With r²SCAN on r²SCAN+rVV10 geometries, we obtain for a surface Ir atom (bonded to 9 Ir, and to F of the adsorbate; level with the adsorbate-free surface's top heavy atom) beside reacted SF4 (split into F3S (on Ir) and F (on Ir)) on uncovered (111) face of iridium (areal coverage of 0.98 per square nanometer) (remark: other products may be lower) a Bader charge on Ir in the ground state of 0.32 e and a Bader charge of Ir with the core hole (hole charge included) of 0.13 e.